Crystal, Space group, Theory, net magnetization [μ_B/atom]
Fe3Ni2Ir4, C2/m, DFT (r2SCAN), 0.00
monoclinic Cr2Rb5S6, C2/c, r2SCAN+rVV10, 0.38
Rb3Np2O5F2, I4/mmm, DFT (r2SCAN), 0.42
tetragonal Al2InCa5, I4/mcm, DFT (r2SCAN), 0.02
AgV2S4, P3m1, r2SCAN+rVV10, 0.00
BaCoSn3, I4mm, DFT (r2SCAN), 0.00
monoclinic Mn3Ba2O8, C2/m, r2SCAN+U, 0.00
trigonal PuInAcO6, P-31c, DFT (r2SCAN), 0.22
monoclinic AuPt5Pd12, C2/m, DFT (r2SCAN), 0.38
cubic Rh3PuC, Pm-3m, DFT (r2SCAN), 0.98
Am4O4S3, Amm2, DFT (r2SCAN), 2.18
orthorhombic SnCo2LaN, Cmcm, DFT (r2SCAN), 0.00